[PET-OMat-S (machine-learned potential)] In₃AlSbAs₃ (Amm2): Debye temperature (elastic) = 242.7 K
[DFT-PBEsol] ZrNbMo₂N₄ (Pmm2): Debye temperature (elastic) = 708.8 K
[BEEF-vdW] Ti₂Pt (I4/mmm): Debye temperature (elastic) = 359.4 K
[DFT-PBEsol] MgZnSe₂ (I-42d): Debye temperature (elastic) = 251.7 K
[DFT-HSE06] HgZn₄S₅ (I-4m2): Debye temperature (elastic) = 298.8 K
[DFT-PBEsol] MgAu2Al (P4/mmm): Debye temperature (elastic) = 222.4 K
[DFT-PBEsol] Sc₂ZrRu₃Si₃ (Amm2): Debye temperature (elastic) = 511.1 K
[PET-OMAD-S (machine-learned potential)] K₂Au₂ICl₃ (Cm): Debye temperature (elastic) = 74.90 K
[DFT-PBEsol] Sr₃S₂Se (P-3m1): Debye temperature (elastic) = 309.3 K
[DFT-PBEsol] Sc₂Te (P-3m1): Debye temperature (elastic) = 261.8 K
[DFT-PBEsol] CoAsTe (Pmn2₁): Debye temperature (elastic) = 396.0 K
[DFT-PBEsol] K3AgBr2 (I4/mmm): Debye temperature (elastic) = 147.8 K
[DFT-r2SCAN] Sr2MgCrO6 (I4/m): Debye temperature (elastic) = 575.1 K
[DFT-PBEsol] ZrTiTa₄Mo₆ (C2/m): Debye temperature (elastic) = 276.8 K
[DFT-PBEsol] La3BiAs2 (Immm): Debye temperature (elastic) = 239.2 K
[SevenNet-0 (machine-learned potential)] CaGa₂SiP₃N (Cm): Debye temperature (elastic) = 311.5 K
[DFT-PBEsol] CdZn₃SeTe₃ (Amm2): Debye temperature (elastic) = 208.3 K
[DFT-PBEsol] Y2InAlS6 (R3): Debye temperature (elastic) = 284.8 K
[DFT-PBEsol] BeHgMg₂Se₄ (R3m): Debye temperature (elastic) = 207.5 K
[DFT-r2SCAN] post-perovskite CaSnO₃: Debye temperature (elastic) = 540.1 K
[DFT-PBEsol] Cu2GeS2Se (Imm2): Debye temperature (elastic) = 323.5 K
[DFT-PBEsol] Ba₂BiTaO₆ (C2/m): Debye temperature (elastic) = 317.3 K
[DFT-PBEsol] Cd3Mg2S3Se2 (R3m): Debye temperature (elastic) = 226.2 K
[DFT-PBEsol] SnGeSi₃ (R3m): Debye temperature (elastic) = 376.9 K